Calculated properties

cleavage of the TiO–Cl bond in gas-phase TiOCl | CCSD(T)//ωB97X-D3(BJ) (remark: not checked against measurements; some of this molecule's thresholds have a large triples correction) | bond cleavage energy at 0 K: 4.63 eV
gas-phase dissociation Bi(OtBu) → Bi + OtBu | r²SCAN-D4//ωB97X-D3(BJ) (remark: not checked against measurements) | bond cleavage energy at 0 K: 2.23 eV
the gas-phase dissociation HfO(OH)2 → HfO(OH) + OH | PBE0-D3(BJ)//ωB97X-D3(BJ) (remark: not checked against measurements) | bond cleavage energy at 0 K: 4.96 eV
cleavage of the SiHBr–F bond in gas-phase SiHFBr | r²SCAN-D4//ωB97X-D3(BJ) (remark: not checked against measurements) | bond cleavage energy at 0 K: 5.35 eV
gas-phase dissociation SnMe3I → SnMe3 + I | B2GP-PLYP-D3(BJ)//ωB97X-D3(BJ) (remark: not checked against measurements) | bond cleavage energy at 0 K: 3.11 eV
gas-phase dissociation ScH(OMe)2 → ScH(OMe) + OCH3 | B2GP-PLYP-D3(BJ)//ωB97X-D3(BJ) (remark: not checked against measurements) | bond cleavage energy at 0 K: 5.15 eV
cleavage of the TaO2–I bond in gas-phase TaO2I | ωB97M-V//ωB97X-D3(BJ) (remark: not checked against measurements) | bond cleavage energy at 0 K: 3.17 eV
gas-phase dissociation AlH(OtBu) → AlH + OtBu | CCSD(T)//ωB97X-D3(BJ) (remark: not checked against measurements) | bond cleavage energy at 0 K: 3.54 eV
the gas-phase dissociation VCl3(NMe2) → VCl2(NMe2) + Cl | PBE0-D3(BJ)//ωB97X-D3(BJ) (remark: not checked against measurements) | bond cleavage energy at 0 K: 3.42 eV
gas-phase dissociation GeCl2(NHMe2) → GeCl(NHMe2) + Cl | B2GP-PLYP-D3(BJ)//ωB97X-D3(BJ) (remark: not checked against measurements) | bond cleavage energy at 0 K: 4.15 eV
gas-phase dissociation AlH(iBu) → Al(iBu) + H | B2GP-PLYP-D3(BJ)//ωB97X-D3(BJ) (remark: not checked against measurements) | bond cleavage energy at 0 K: 2.01 eV
cleavage of the IrCl2–Br bond in gas-phase IrCl2Br | r²SCAN-D4//ωB97X-D3(BJ) (remark: not checked against measurements) | bond cleavage energy at 0 K: 2.29 eV
gas-phase dissociation SeMe(NHMe) → Se(NHMe) + CH3 | PBE0-D3(BJ)//ωB97X-D3(BJ) (remark: not checked against measurements) | bond cleavage energy at 0 K: 2.22 eV
gas-phase dissociation SiMe(vinyl) → Si(vinyl) + CH3 | CCSD(T)//ωB97X-D3(BJ) (remark: not checked against measurements) | bond cleavage energy at 0 K: 3.15 eV
gas-phase dissociation SiMe2(NMe2) → SiMe2 + NMe2 | CCSD(T)//ωB97X-D3(BJ) (remark: not checked against measurements) | bond cleavage energy at 0 K: 2.92 eV
gas-phase dissociation Hf(EtCp) → Hf + EtCp | r²SCAN-D4//ωB97X-D3(BJ) (remark: not checked against measurements; an atom's spin-orbit lowering may be too small) | bond cleavage energy at 0 K: 4.20 eV